Calculated properties

At the r2SCAN+rVV10 on rev-vdW-DF2 geometries level, an ordered monolayer of the alkene C20H40 (C-H* + R-CH=CH2 → C-CH2CH2R*, R = octadecyl) on H-terminated diamond(111), with one H on each top C atom (remark: this kind of calculation missed its lab check) shows an optimal packing density among 3.65, 4.56 and 5.21 (lowest energy per molecule) of 4.56 molecules/nm².

At the r2SCAN+rVV10 on rev-vdW-DF2 geometries level, an ordered monolayer of the alkene C6H12 (Si-H* + R-CH=CH2 → Si-CH2CH2R*, R = butyl) on Si(110) with a full monolayer of atomic H in atop positions (remark: this kind of calculation missed its lab check) shows a grafting density σ with the lower energy per molecule (tested at 3.19 and 4.79) of 4.79 molecules/nm².

According to rev-vdW-DF2, an ordered monolayer of the thiol C7H8S (R-SH → RS* + H*, R = benzyl, H* on a surface anion) on bare wurtzite ZnO(10-10) (remark: this kind of calculation missed its lab check) has an optimal packing density among 2.39, 2.98 and 3.98 (lowest energy per molecule) of 2.39 molecules/nm².

According to optB88-vdW on rev-vdW-DF2 geometries, an ordered monolayer of the aminosilane C15H35NOSi (O-H* + R-SiMe2(NMe2) → O-SiMe2R* + HNMe2, R = 11-hydroxyundecyl) on hydroxyl-terminated α-Al2O3(0001) (bridging OH, 15.3 nm⁻²) (remark: this kind of calculation missed its lab check) has an optimal packing density among 2.04, 2.56 and 3.41 (lowest energy per molecule) of 2.04 molecules/nm².